First-principles data

We ran GGA-PBEsol on Cr4Ru in I4/m, no. 87 (+2% biaxial strain in the (001) plane, other dimensions held) and found that its electronic density of states near the Fermi level (within about 0.2 eV) is 1.191 states/eV per atom, its strain energy is 18.79 meV/atom and its mean biaxial stress (tension positive) is 12.27 GPa.

We ran HSE06 hybrid DFT on HfMoGe2 in R-3m, no. 166 and found that its electronic density of states near the Fermi level (within about 0.2 eV) is 0.380 states/eV per atom and its ⟨vF⟩ is 3.985 10⁵ m/s.

We ran r2SCAN meta-GGA on VMo in Pm-3m and found that its electronic density of states near the Fermi level (within about 0.2 eV) is 0.687 states/eV per atom, its ⟨vF⟩ is 6.594 10⁵ m/s, its isotropic shear modulus μ (Hill approximation) is 62.45 GPa, its polycrystalline Young's modulus (Hill) is 172.3 GPa, its elastic stiffness c11 is 395.7 GPa and its elastic stiffness c12 is 160.2 GPa.

When NiBiTe in Pmn2_1, no. 31 is calculated with BEEF-vdW, the electronic density of states near the Fermi level (within about 0.2 eV) is 0.646 states/eV per atom.

When NbIr3 in Pm-3m (at 2 GPa) is calculated with TM, the electronic density of states near the Fermi level (within about 0.2 eV) is 0.362 states/eV per atom and the ⟨vF⟩ is 6.247 10⁵ m/s.

When Sc3As2S in P-3m1, no. 164 (+3.6% biaxial strain in the (0001) plane) is calculated with HSE12, the electronic density of states near the Fermi level (within about 0.2 eV) is 0.249 states/eV per atom, the strain energy is 27.86 meV/atom and the mean biaxial stress (tension positive) is 6.052 GPa.

When BaCaZn in P4/nmm, no. 129 is calculated with vdW-DF3-opt2, the electronic density of states near the Fermi level (within about 0.2 eV) is 0.920 states/eV per atom.

We ran DFT-LDA on MoAu2 in Fd-3m, no. 227 and found that its electronic density of states near the Fermi level (within about 0.2 eV) is 1.042 states/eV per atom.

When Ru2NiAl3 in P4/mmm, no. 123 is calculated with WC, the electronic density of states near the Fermi level (within about 0.2 eV) is 0.574 states/eV per atom.

We ran WC on CsKIn2Pb2 in P4mm, no. 99 (+3.38% shear strain between [100] and [001]) (remark: doubtful) and found that its electronic density of states near the Fermi level (within about 0.2 eV) is 0.170 states/eV per atom.

When IrAg2Cu3 in P2/m is calculated with TM, the electronic density of states near the Fermi level (within about 0.2 eV) is 0.583 states/eV per atom.

We ran HSE06 hybrid DFT on YNiAs in P63/mmc and found that its electronic density of states near the Fermi level (within about 0.2 eV) is 0.277 states/eV per atom, its isotropic shear modulus μ (Hill approximation) is 57.23 GPa, its polycrystalline Young's modulus (Hill) is 147.6 GPa, its polycrystalline Poisson's ratio ν (Hill average) is 0.289, its longitudinal sound velocity vl (polycrystalline) is 5.301 km s⁻¹ and its transverse sound velocity vt of the polycrystalline aggregate is 2.888 km s⁻¹.